* Ag$_2$SnSeS$_2$ in Cmc2$_1$, no. 36: r2SCAN+rVV10 electron density of states mass 0.099 m_e, effective density of conduction states at 300 K 7.9e+17 per cm³, distance to the next conduction band 1.06 eV, hole mass 1.1 m_e, hole density of states mass 1.9 m_e, effective density of valence states at 300 K 6.8e+19 per cm³
* K$_2$MgH$_2$F$_2$ in I4/mmm, no. 139: r2SCAN meta-GGA electron density of states mass 0.55 m_e, effective density of conduction states at 300 K 1e+19 per cm³, distance to the next conduction band 2.43 eV, hole mass 1.4 m_e, hole density of states mass 2.8 m_e, effective density of valence states at 300 K 1.1e+20 per cm³
* AgCoS$_2$ in R3m, no. 160: r2SCAN meta-GGA electron density of states mass 1.6 m_e, effective density of conduction states at 300 K 5e+19 per cm³, distance to the next conduction band 1.28 eV, hole mass 2.2 m_e, hole density of states mass 6.3 m_e, effective density of valence states at 300 K 4e+20 per cm³
* monoclinic zinc molybdate: r2SCAN meta-GGA electron density of states mass 1.3 m_e, effective density of conduction states at 300 K 3.8e+19 per cm³, distance to the next conduction band 0.65 eV, hole mass 2.5 m_e, hole density of states mass 7.0 m_e, effective density of valence states at 300 K 4.6e+20 per cm³